First-principles data

transition-state theory on HSE06-D3(BJ)//r²SCAN+rVV10 (no better than guessing on published processes) run on amorphous Si3N4 with 4.3 NH2 and 4.3 NH per nm² versus amorphous SiO2 with 4.1 OH per nm², initial uptake of HfCl4 after the inhibitor acetylacetone (enol) (100 Pa; a full layer wherever it stays), precursor at 10 Pa (remark: r2SCAN+rVV10 missed its lab check on sticking probabilities; first steps on ideal surfaces, not a film's selectivity; one patch of a glass that a learned potential made; the slab has a lower form; this approach missed its lab check on selectivity; uptake on Si3N4 may be too high) finished: log10 of the uptake rate on Si3N4 over that on SiO2 (150 °C) = 0.0, log10 of the uptake rate on Si3N4 over that on SiO2 (250 °C) = 0.0, log10 of the uptake rate on Si3N4 over that on SiO2 (350 °C) = 0.0